## Ba3O9Ti2Zr (P4mm), +1.2% strain applied along the [100] axis
PET-OMat-S (machine-learned potential) results
energy difference ΔE with respect to the unstrained lattice: 1.076 meV/atom
tension-positive uniaxial stress: 2.128 GPa

## ordered W0.75Mo0.25O3 (Pmm2), +1.6% strain applied along the [010] axis
PET-OMAD-S (machine-learned potential) results
energy difference ΔE with respect to the unstrained lattice: 2.247 meV/atom
tension-positive uniaxial stress: 3.238 GPa